When Cu2Np2RbCsS6 [Amm2] is calculated with DFT-r2SCAN (remark: doubtful: it includes the strain energy of another functional's geometry), the ΔE_mix vs. Cmcm CsNpCuS3 and Cmcm RbNpCuS3 is 2.561 meV atom⁻¹.